First-principles data

With r2SCAN+rVV10, we obtain for tetragonal (P42/nmc) HfO2 with P on 12.5% of the cation sites and compensating vacancies on 3.12% of the cation sites (stress-free, one quasi-random Hf27P4O64 cell) (remark: the tetragonal cell is distorted, and is tetragonal only on average) a mean net Bader charge of P of 3.88 e, a mean net Bader charge of Hf of 2.73 e and a mean net Bader charge of O of -1.40 e.